{"compound": "Cd1 Mg1 S1 Te1 (11-20)", "space_group": "#160", "system": "10.8 Å film", "method": "PET-MAD-S 1.6+D3(BJ) (machine-learned potential)", "surface energy σ [J/m^2]": 0.4}
{"compound": "GeO2", "space_group": "C2/m", "system": "(001) surface, 10.5 Å film", "method": "HSE06", "surface energy σ [J/m^2]": 0.6}
{"compound": "As2 S1 Sc6 (010)", "space_group": "#12", "system": "7.4 Å film", "method": "PET-OMAD-S (machine-learned potential)", "surface energy σ [J/m^2]": 1.4}
{"compound": "Nb2CuZn3", "space_group": "P63/mmc", "system": "(10-10) surface, 4.3 Å film", "method": "BEEF-vdW", "remark": "doubtful: it includes the strain energy of another functional's geometry", "surface energy σ [J/m^2]": 1.7}
{"compound": "Rb2CdZn2O4", "space_group": "C2/m", "system": "(110) surface, 13.1 Å film", "method": "r²SCAN+D4", "remark": "doubtful: the reference from which the result counts may be unsound", "surface energy σ [J/m^2]": 0.6}
{"compound": "LiTaRuSi", "space_group": "F-43m", "system": "(110) surface, 6.4 Å film", "method": "r2SCAN", "surface energy σ [J/m^2]": 2.3}
{"compound": "Ag3 Au1 (010)", "space_group": "#12", "system": "4.3 Å film", "method": "PBEsol", "surface energy σ [J/m^2]": 1.2}
{"compound": "La2 Pd1 Rh2 (101)", "space_group": "#127", "system": "12.0 Å film", "method": "rev-vdW-DF2", "remark": "doubtful: it includes the strain energy of another functional's geometry", "surface energy σ [J/m^2]": 1.3}
{"compound": "Ti2GeO6", "space_group": "P42/mnm", "system": "(001) surface, 8.8 Å film", "method": "rigid-ion Morse (force field)", "surface energy σ [J/m^2]": 2.3}
{"compound": "SrSnS2", "space_group": "P21/m", "system": "(100) surface, 8.4 Å film", "method": "SCAN+rVV10", "remark": "doubtful: it includes the strain energy of another functional's geometry", "surface energy σ [J/m^2]": 0.6}
{"compound": "As2 La1 Ni1 (100)", "space_group": "#129", "system": "4.0 Å film", "method": "r2SCAN", "surface energy σ [J/m^2]": 0.8}
{"compound": "VAu", "space_group": "P21/m", "system": "(010) surface, 5.5 Å film", "method": "r2SCAN", "surface energy σ [J/m^2]": 1.4}